Simulation summary

In$_3$Al$_2$Sb$_5$ (indium aluminum antimonide) [Cm, monoclinic], neutral Al-on-In antisite (site 1 of 2), 30 atoms/cell / r²SCAN / mean outward NN displacement Δr around the defect -0.124 Å / greatest distance moved by any host atom 0.135 Å